Simulation summary

r²SCAN with a full core hole run on a-In–Ga–Zn–O with cation ratio In:Ga:Zn = 2:1:1, random O atom, in the absence of defects (remark: such values missed their lab check; a learned potential made the glass) finished: highest O K-edge XAS centroid among 32 sites (528–548 eV window, 1 eV broadening, aligned to the experimental peak of ZnO) = 539.04 eV, 1-standard-deviation spread in the center of gravity of the O K-edge absorption spectrum over 32 sites = 0.26 eV, O K-edge XAS centroid (528–548 eV, 1 eV broadening, calibrated to the measured ZnO peak), averaged over the 4 sites bonded to 2 In and 1 Ga = 538.79 eV, normalized first moment of the O K-edge absorption spectrum over 528–548 eV (1 eV broadening, calibrated to the measured ZnO peak, 4-site average for O bound to 2 In, 1 Ga and 1 Zn) = 538.61 eV, centre of gravity of the oxygen K-edge absorption spectrum over 528–548 eV, with 1 eV broadening and calibration to the measured peak of ZnO, averaged across the 4 sites with 3 In as bonded neighbours = 538.17 eV, O K-edge XAS centroid (528–548 eV, 1 eV broadening, calibrated to the measured ZnO peak), averaged over the 5 sites bonded to 3 In and 1 Zn = 538.26 eV
r²SCAN+rVV10//rev-vdW-DF2 run on BHOH(a) → BH(a) + OH(a) on the molybdenum (110) surface (remark: not checked against measurements) finished: reaction energy with each species adsorbed separately = -0.25 eV